Calculated properties

According to SevenNet-0 (machine-learned potential), TiOsCoGa intermetallic [#216] (on the lattice of TiFeCoGa) (remark: without LO-TO splitting) has a top zone-centre optical mode of 238 1/cm.
According to rVV10, As4Te5 [#11] (remark: without LO-TO splitting) has a top zone-centre optical mode of 207 1/cm.